Zn3Ge2Te5 (space group R3m) by r2SCAN+rVV10 → theoretical density 5.82 g/cm³, energy above the lowest-energy combination of other phases 36 meV atom⁻¹, cohesion energy 2.86 eV atom⁻¹
Sr₃Al₂Si₃O₁₂ (space group Ia-3d, No. 230) by r2SCAN0 → calculated minimum vertical gap between the valence and conduction bands 7.61 eV, calculated electronic band gap E_g with SOC included 7.60 eV, theoretical density 4.46 g/cm³, energy above the lowest-energy combination of other phases 85 meV atom⁻¹
CdIn₇Ga₂ON₉ (space group Pmc2₁, No. 26) by r²SCAN → calculated minimum vertical gap between the valence and conduction bands 0.33 eV
(201) melilite-type Y₂Be₂SiO₇ surface by r²SCAN → surface formation energy 1.46 J m⁻²
NH₄Na₂Tl₃Be₂InAlF₁₄ (space group P1, No. 1), gap: G0W0 by the Bethe-Salpeter equation (on r2SCAN's bands) → BSE-calculated electron–hole binding energy of the lowest-lying spin-singlet exciton 1.152 eV, energy separation from S_1 to the first bright excitonic state 0.000 meV, energy spacing from the lowest singlet exciton (S_1) to the first nondark one 0.000 meV, total oscillator strength per unit volume of the lowest-energy bright exciton 1.61 per nm³, oscillator strength of the first bright exciton along its strongest polarization direction 4.8 per nm³, singlet–triplet energy gap ΔE_ST 1589.2 meV
Co₄RhIr (space group P4/mmm, No. 123) by r²SCAN → theoretical density 11.96 g/cm³, cohesion energy 5.23 eV atom⁻¹, DOS(E_F) 0.839 per eV per atom
BiHfVO₆ (space group P2₁2₁2, No. 18) by r²SCAN → formation energy per atom -2.65 eV atom⁻¹
SrGe₃Se₄ (space group R3m, No. 160) by B3LYP → net spin moment 0.00 μ_B/atom
(11-20) Ge₄Se₃ surface (space group P-31m, No. 162) by r²SCAN → surface formation energy 0.44 J m⁻²
alpha-LiAlO₂ by HSE06 → calculated energy gap 8.42 eV
(105) Mg₄FeRh₅ surface (space group P4/mmm, No. 123) by r²SCAN → work function 4.35 eV
Rb₄O (space group Cmmm, No. 65) by optB86b-vdW → net spin moment 0.00 μ_B/atom